Calculated properties

When neutral Sb on the Y site (next to 1 Ge, 2 Sb and 3 Se) in Y6Ge2SbSe3 [P-1] (36-atom simulation cell) is calculated with LDA, the DOS within ~0.4 eV of EF is 0.232 states/eV per atom.
We ran HSEsol on TiWN2(11-20) surface [P3m1] (thickness t = 4.6 Å) (remark: doubtful) and found that its theoretical smallest direct gap is 0.308 eV.
When a substitutional Sb impurity at the Zn site in Ti2ZnN MAX phase (sublattice concentration 1/8) is calculated with r2SCAN, the unit-cell parameter a is 3.009 Å, the c-axis lattice parameter is 13.38 Å, the average distance from the dopant site to its 12 nearest neighbors is 2.925 Å and the per-atom volume change ΔV/V0 is 0.847 %.
We ran r2SCAN on a substitutional N impurity at the O site (5-fold site) in MgCu2O3 [Pmmn] (16.7% N-doped) and found that its DOS within ~0.4 eV of EF is 0.343 states/eV per atom.
When a neutral C vacancy in RbCuC2 [P4_2/mmc] (32-atom simulation cell) is calculated with HSE06, the theoretical widest band gap in the vicinity of the Fermi level is 2.620 eV, the theoretical highest occupied to lowest unoccupied eigenvalue gap is 2.620 eV, the net spin magnetisation per cell is 2 Bohr magnetons and the maximum local spin moment is 0.735 Bohr magnetons.
When Y6In2N(111) surface [Fm-3m] (thickness t = 22.1 Å) is calculated with r2SCAN+D3(BJ)-ATM, the electron work function is 3.58 eV.
When body-centered tetragonal Sn(101) surface [I4/mmm] (thickness t = 15.4 Å) is calculated with WC, the electron work function is 4.05 eV. Experimentally, Sn (I41/amd) has a work function of 4.39 eV (approximate, photoelectric threshold).
When Pb2SeTe(110) surface [P2/m] (thickness t = 11.5 Å) is calculated with WC (remark: doubtful: it includes the strain energy of another functional's geometry), the surface energy is 0.51 J m-2.
We ran vdW-DF3-opt2 on Y10FeNiTe8 [P4/m] and found that its DOS within ~0.4 eV of EF is 0.691 states/eV per atom.
We ran r2SCAN on a substitutional Sb impurity at the Pd site in TiPd2 [I4/mmm] (sublattice concentration 1/18) and found that its DOS within ~0.4 eV of EF is 0.495 states/eV per atom.
We ran rVV10 on a substitutional Si impurity at the Te site in hexagonal GaTe [P6_3/mmc] (25% Si-doped) and found that its DOS within ~0.4 eV of EF is 0.118 states/eV per atom.
We ran optB86b-vdW on Nb4Ru5Ir [P-1] and found that its DOS within ~0.2 eV of EF is 0.668 states/eV per atom.